Simulation summary

r2SCAN predicts that NaNb3O8 (C2/c) has a mass per unit volume of 4.862 g/cm^3, an average nearest-neighbor distance of 1.909 Å, a lattice parameter a of 9.674 Å, a unit-cell edge length b of 11.79 Å, a c of 5.149 Å and a conventional unit cell angle β of 91.66 deg.
MS2 predicts that zinc aluminum selenide (I-42m, #121) (remark: doubtful: it includes the strain energy of another functional's geometry) has a structural energy difference relative to the P-42m form of -0.76 meV per atom.
rVV10 predicts that molybdenum triselenide (Pnma, #62) (remark: without LO-TO splitting) has an ω_max(Γ) of 348 1/cm.
rev-vdW-DF2 predicts that CsKLi4Rb2Te4 (I4mm, #107) (remark: doubtful) has a harmonic average of the effective mass of holes over crystal directions of 0.798 m₀.